formula & symmetry & functional & formation energy [eV/atom] \\
\hline
LiGeTaO5 & C2/c & r2SCAN & -2.51 \\